β-MoSi2 (space group P6222), Fe substituting for Mo, 1 in 9 / hybrid DFT (HSE06) / calculated occupied-unoccupied gap: 0.058 eV / M_tot per cell: 2 μB / max. atomic spin moment ms: 2.608 μB